Simulation summary

- Al5BN3As3 (P3m1), neutral B-on-Al antisite (B_Al) (site 1 of 5), 48-atom cell: HSE06 density of states within about 0.4 eV of the Fermi energy 0.093 states/eV per atom
- CaRuO4 (I41/amd), Ir dopant on a Ru site (Ir_Ru), 1 in 8: PBEsol+DMFT largest long-lived d-shell local moment in the paramagnetic state 1.211 Bohr magnetons, largest instantaneous d-shell magnetic moment 1.913 Bohr magnetons
- Mg2Ga (P-62m), (10-10) facet, 9.4 Å film: r²SCAN average nearest-neighbor distance 2.813 Å, slab thickness between the outermost nuclei 7.718 Å, smallest interatomic separation 2.755 Å
- Ti2RuAl3 (P63/mmc), (10-10) facet, 8.8 Å film: vdW-DF3-opt2 work function Φ 4.15 eV
- HfNbRh6 (P4/mmm), neutral Hf monovacancy (V_Hf), 32-atom cell: HSE06 density of states within about 0.4 eV of the Fermi energy 0.562 states/eV per atom
- MnSbTe (P3m1): LDA net magnetic moment μ 0.89 μ_B/atom
- ordered Cd0.25Zn0.75S (R3m): HSE06 V/N 21.3 Å³ per atom
- Y2IrNi (P21/m), (100) surface, 10.4 Å film: LDA work function Φ 2.44 eV